Calculated properties

- AgBi₅Se₈ (space group F4̄3m, #216): r2SCAN+rVV10 shifted to the HSE06 gap long-wavelength refractive index 3.45, high-frequency dielectric constant 11.9, refractive index n (λ = 589 nm) 4.23, lowest photon energy with direct absorption coefficient α_dir ≥ 1 μm⁻¹ 1.80 eV, calculated offset of the absorption onset above the band gap 0.19 eV, lowest photon energy with direct absorption coefficient α_dir ≥ 10 μm⁻¹ 1.95 eV
- CaCrSi2O6 (space group C2/c): r2SCAN+U shifted to the HSE06 gap long-wavelength refractive index 1.71, high-frequency dielectric constant 2.93, refractive index n (λ = 589 nm) 1.73, optical birefringence (λ → ∞) 0.044, birefringence Δn at 589 nm 0.048, Abbe value 43
- NaNd₂CuS₄ (space group Cmcm, #63): r2SCAN electron effective mass along a 0.32 mₑ, effective electron mass in the b direction 0.92 mₑ, electron mass parallel to the c-axis 3.5 mₑ
- BiVO4 (space group Cmcm): r2SCAN bulk/shear modulus ratio 2.15, compressional wave velocity 4.20 km s⁻¹, speed of sound (transverse waves) 2.25 km s⁻¹, average sound speed v_avg 2.51 km s⁻¹, Debye characteristic temperature 297 K, minimum lattice thermal conductivity κ_min 0.76 W/(m·K)